{"formula": "SrCaTiMnO6", "sg": "Pmmm", "xc": "DFT (PBEsol)", "remark": "doubtful: the cell and its end members may not have kept one structure", "mixing energy relative to Sr2TiMnO6 and Ca2TiMnO6 in the P4/mmm structure [meV/atom]": 1.804}